At the PBEsol on HSE06 geometries level, germanium at the nitrogen position in GaN (charge +1, spin 1, about C3v symmetry, nucleus: Ga with 4 N at 1.92 to 1.96 Å, 4.98 Å from the atom with the most spin, mean of 6 alike) (remark: the isotropic part lacks core polarization) shows an isotropic hyperfine parameter a(⁶⁹Ga) of 12.8 MHz and an axial hyperfine coupling constant b of ⁶⁹Ga (with A∥ = a + 2b) of 2.37 MHz.